Calculations on the reaction H2S(g) → SH* + H* (dissociative adsorption) at the two atoms of one dimer (bare Si and bare Si) on Si(001)-(2×1):Cl surface, apart from the reacting sites (2.36 nm² cell) with rev-vdW-DF2//r²SCAN+rVV10 (remark: not checked against measurements) yield an adsorption energy before reaction (negative if bound) of -1.14 eV and an energy of reaction, from isolated reactants to product of -2.56 eV.

Calculations on the etch step (*O)Si(CH3)3 + HF(g) → *OH + SiF(CH3)3(g) (HF breaking the last Si-O back bond) on α-cristobalite SiO2(101) surface with 2.4 trimethylsiloxy groups/nm² and 2.4 OH/nm² (1.63 nm² cell) with rev-vdW-DF2//r²SCAN+rVV10 (remark: not checked against measurements) yield an adsorption energy before reaction (negative if bound) of -0.54 eV, a reaction energy ΔE = E(separated products) − E(separated reactants) of -0.44 eV, a ΔE (separated reactants → separated products, best site) of -0.54 eV, an energy of the adsorbed products relative to the separated reactants, before desorption of -0.98 eV and an E_des(product) of 0.54 eV.